Simulation summary

Ga6AlP5As2 (R3m), at the lattice parameters of In6AlP5As2 by HSE06 -> calculated VBM–CBM gap 0.6 eV
Ge3As4 (P-43m) by GGA-PBEsol -> calculated VBM–CBM gap 0.0 eV
HfNi4Cu (F-43m) by HSE06 -> calculated VBM–CBM gap 0.0 eV
InSb3STe5 (Pm) by TASK -> calculated VBM–CBM gap 0.5 eV
AlB5N6 (P3m1), 10 GPa by HSE06 -> calculated VBM–CBM gap 4.8 eV
SrGe2Cl6 (C2/m) by r²SCAN -> calculated VBM–CBM gap 3.2 eV
CdHg2Zn2S5 (I-4m2), at the lattice parameters of CdHg2Zn2Se5 by LDA (remark: doubtful: the gap is so narrow that the bands may be crossed or inverted) -> calculated VBM–CBM gap 0.0 eV
CuAl2-type Ta2Ni (I4/mcm) by LDA -> calculated VBM–CBM gap 0.0 eV; vs experiment: band gap = 0 eV (C16, a metal, no gap)
YZrIr2Al (I-4m2), +1.2% uniaxial strain parallel to [001] by mBEEF -> calculated VBM–CBM gap 0.0 eV
B2AsSb (P-4m2), -0.75% uniaxial strain parallel to [001] by DD-r2SCANH -> calculated VBM–CBM gap 1.4 eV
K2TeS2 (Cmc2_1) by HISS -> calculated VBM–CBM gap 2.3 eV
PbCdSTe (R3m) by evGW0@PBEsol -> calculated VBM–CBM gap 1.5 eV
InGaAl3P5 (Imm2) by HSE06 -> calculated VBM–CBM gap 2.2 eV
GaB2As2Sb (P3m1) by HSE06 -> calculated VBM–CBM gap 1.0 eV
antifluorite Mg2Si, ε_biax = +3% in the (110) plane by HSE06 -> calculated VBM–CBM gap 0.4 eV; vs experiment: unstrained Mg2Si (antifluorite, Fm-3m): band gap = 0.77 eV (0 K)
TiZr2 (I4/mmm) by GGA-PBEsol (remark: doubtful: it relaxed to a cell whose proportions differ from the given one's by over 8%) -> calculated VBM–CBM gap 0.0 eV
AlBP2 (P3m1), +0.5% uniaxial strain along [1-100] by r²SCAN -> calculated VBM–CBM gap 0.7 eV
beta-BeO by HSE06 -> calculated VBM–CBM gap 9.1 eV; vs experiment: BeO (P63mc): band gap = 10.6 eV
HfNbSe4 (P2/m) by HSE06+D3(BJ) -> calculated VBM–CBM gap 0.0 eV
SnSi11 (Pmm2), at the lattice parameters of GeSi11 by HSE06 -> calculated VBM–CBM gap 0.7 eV
BiSbIn2S6 (Pm) by HSE06 -> calculated VBM–CBM gap 1.5 eV
LN-type ZnTiO3 by HISS -> calculated VBM–CBM gap 5.4 eV; vs experiment: ZnTiO3 (R-3): band gap = 3.1 eV
TaNb5Co2 (I4/mmm) by GGA-PBEsol -> calculated VBM–CBM gap 0.0 eV
LaNiBi2 (P4/nmm), on the lattice of LaPdBi2 by LDA -> calculated VBM–CBM gap 0.0 eV
BaNa2HfSe3S (Cm) by HSE06 -> calculated VBM–CBM gap 3.0 eV
Sr2Pb4Sb3As (Cm) by r²SCAN -> calculated VBM–CBM gap 0.3 eV
LiSeSbS (Pm), at the lattice parameters of LiSeAsS by GGA-PBEsol -> calculated VBM–CBM gap 0.0 eV
CsNaOsO4 (I-4) by HSE06 -> calculated VBM–CBM gap 2.5 eV
Pb2Sn2Se2STe (Cm), ε_biax = +3% in the (001) plane by DD-r2SCANH -> calculated VBM–CBM gap 0.6 eV
Cu2ZnSiS2Te2 (C2), -0.75% biaxial strain in the (001) plane by HSE06 -> calculated VBM–CBM gap 1.8 eV
delafossite LaCuO2 by HSE06 -> calculated VBM–CBM gap 3.9 eV
CdHg4Zn3Te8 (P3m1) by r²SCAN -> calculated VBM–CBM gap 0.2 eV